With DFT (r2SCAN), we obtain for InP (F-43m) (tensile loading in the [210] direction, uniaxial stress state) a length of the most stretched In–P bond at 26.2% tensile strain of 2.811 Å and a length of the most stretched In–P bond at 27.5% tensile strain of 2.816 Å.